At the r²SCAN level, LiRuP (P4/nmm, #129) shows an incompressibility of 89 GPa. According to r²SCAN+rVV10, Hg2CdSe3 (Imm2, #44) has an incompressibility of 53 GPa. At the r²SCAN level, gamma-MoC shows an incompressibility of 364 GPa. According to r²SCAN, CaYPt4Si4 (P4mm) has an incompressibility of 152 GPa. At the r²SCAN+rVV10 level, CsK2Au3Sb2 (R-3m, #166) shows an incompressibility of 24 GPa. At the r²SCAN level, Zr3WN6 (Ia-3, #206) shows an incompressibility of 235 GPa. At the r²SCAN level, Li4Cr3Ti3V2O16 (Cm, #8) shows an incompressibility of 155 GPa. According to r²SCAN+rVV10, BaAu2Zn2 (I4/mmm) has an incompressibility of 68 GPa. At the r²SCAN level, Ba24VMo7O48 (P1, #1) shows an incompressibility of 91 GPa. At the r²SCAN+rVV10 level, ordered Bi2Se1.5S1.5 (Pmc21, #26) shows an incompressibility of 36 GPa. At the r²SCAN level, ZnRu2O6 (P42/mnm) shows an incompressibility of 211 GPa. At the r²SCAN level, ordered In0.5Ga1.5O3 (P-1, #2) shows an incompressibility of 165 GPa.